r2SCAN+D3(BJ)+SOC gives Ag6Nb2Ta [No. 166] an electronic DOS in a window of about ±0.4 eV centered on the Fermi energy of 0.354 states/eV per atom and a ΔE_mix vs. P6/mmm NbAg2 and P6/mmm TaAg2 of -0.524 meV per atom.
LDA predicts that a neutral Cu-on-Co antisite (site 2 of 2) in Co2Cu5Ni [No. 25] (32-atom cell, from the pure elements) (remark: doubtful: it includes the strain energy of another functional's geometry) has a ΔEf of -0.06 eV.
r²SCAN gives a (010) film of InPt5 (about 8 Å thick ({110} on the underlying cubic axes)) a vacuum work function of 5.24 eV.
HSE06 predicts that a vanadium dopant on a Ti site (site 3 of 3) in HfMg2O10Ti3 [No. 8] (16.7% V) has a lattice parameter a of 9.819 angstrom, a unit-cell edge length b of 3.790 angstrom, a c of 10.09 angstrom, an average of the 6 shortest interatomic distances from the doping site of 1.958 angstrom and a ΔV_atom/V_atom of -0.365 %.
rVV10 predicts that W2V2S5Te3 [P3m1] has an electronic DOS in a window of about ±0.4 eV centered on the Fermi energy of 0.387 states/eV per atom, a spin polarization ratio near the Fermi energy of -21.94 % and a maximum site-projected spin moment of 0.809 μ_B.
r2SCAN+D4 gives the In8Sr(100) surface [No. 139] (4.9 Å film) (remark: doubtful) an electronic DOS in a window of about ±0.2 eV centered on the Fermi energy of 0.815 states/eV per atom.
r2SCAN+SOC gives the (10-10) surface of ZrRh3Ge2 [P63/mmc] (7.3 Å film) (remark: doubtful: it includes the strain energy of another functional's geometry) a surface energy γ of 1.94 J m-2.
r²SCAN gives a Na dopant on a Sr site in O8Sr6Ta [No. 225] (1 in 12) an electronic DOS in a window of about ±0.4 eV centered on the Fermi energy of 0.207 states/eV per atom.